Formula & Symmetry & Method & ΔH$_{mix}$ relative to FeIn$_{2}$Se$_{4}$ (I$\bar{4}$2m) and FeGa$_{2}$Se$_{4}$ (I$\bar{4}$2m) [meV per atom] \\
\hline
tetragonal FeInGaSe$_{4}$ & I$\bar{4}$ & PET-OMat-S (machine-learned potential) & 0.264 \\